{"compound": "Cu12Zn3Si", "space_group": "P4/mmm", "method": "DFT (r2SCAN)", "real permittivity ε′ at 633 nm": -14, "dielectric loss factor ε″ at 633 nm wavelength": 5.9}
{"compound": "Mn2RuRh", "space_group": "P4/mmm", "method": "DFT (r2SCAN)", "reflectance (λ = 450 nm) [%]": 50, "reflectance (λ = 550 nm) [%]": 55, "reflectance (λ = 633 nm) [%]": 61, "reflectance (λ = 650 nm) [%]": 62}
{"compound": "Co2MoAl", "space_group": "P4/mmm", "method": "DFT (r2SCAN)", "rigidity modulus [GPa]": 121, "Young's modulus [GPa]": 294, "transverse contraction ratio": 0.21, "density [g/cm³]": 8.09, "inverse volume compressibility [GPa]": 168, "universal anisotropic index": 0.87}
{"compound": "LaSc2Ru", "space_group": "P4/mmm", "method": "DFT (r2SCAN)", "magnitude of CQ(Sc) [MHz]": 0.761, "highest zero-field quadrupole resonance frequency of the Sc nuclei [MHz]": 0.163, "electric field gradient (EFG) Vzz at ruthenium nuclei [×10²¹ V/m²]": 6.44, "Ru-site field-gradient asymmetry parameter": 0.00, "magnitude of CQ(Ru) [MHz]": 71.6, "highest zero-field quadrupole resonance frequency of the Ru nuclei [MHz]": 21.5}
{"compound": "Mn4SnSe8", "space_group": "R-3m", "method": "DFT (r2SCAN)", "cell volume per atom [A^3/atom]": 24.1}
{"compound": "K2CdNiF6", "space_group": "Fm-3m", "method": "r²SCAN+U shifted to the HSE06 gap", "refractive index in the long-wavelength limit": 1.49, "high-frequency dielectric constant": 2.22, "refractive index at 589 nm": 1.50, "Abbe number": 72, "photon energy hν at the 1 per micron onset of direct absorption [eV]": 6.20, "computed optical absorption onset relative to Eg [eV]": 0.88}
{"compound": "Cs2SrPa2S7", "space_group": "I4/mmm", "method": "r²SCAN+rVV10 shifted to the HSE06 gap", "RI at 589 nm (polarization ⊥ c)": 2.65, "refractive index n in the crystallographic c direction at λ = 589 nm": 2.67}
{"compound": "Mo3Cr", "space_group": "Fm-3m", "method": "DFT (r2SCAN)", "Mo–Cr nearest-neighbor distance [Å]": 2.68, "NN Mo–Mo separation [Å]": 2.68}
{"compound": "LaNiRhGaSn", "space_group": "P4/nmm", "method": "DFT (r2SCAN)", "cell volume per atom [A^3/atom]": 19.8}
{"compound": "CaAu4Ga2Sn", "space_group": "R-3m", "method": "DFT (r2SCAN)", "n(Sn 5s) per atom summed over filled states": 1.7, "band center ε_5s − EF of occupied Sn states [eV]": -6.93, "n(Sn 5p) per atom summed over filled states": 2.7, "band center ε_5p − EF of occupied Sn states [eV]": -3.25}
{"compound": "Li2Cu2Br5", "space_group": "P-1", "method": "r²SCAN+rVV10", "hole DOS mass mdh [m_0]": 5.1, "effective valence band density of states (300 K) [cm⁻³]": 2.9e+20, "energy separation to the next valence band of the same spin [eV]": 0.05}
{"compound": "C2H6BF4N5", "space_group": "P-1", "method": "r²SCAN+rVV10", "avg. Bader charge (C) [e]": 1.73, "avg. Bader charge (H) [e]": 0.51, "avg. Bader charge (B) [e]": 2.52, "avg. Bader charge (N) [e]": -1.12, "avg. Bader charge (F) [e]": -0.86}